Calculated properties

r2SCAN+rVV10 predicts that the TiSe2S(001) surface (P2_1/m, no. 11) has a surface formation energy of 0.19 J/m^2.
HSE gives Cr2Te2S (Pbcn) a computed band gap Eg of 0.00 eV.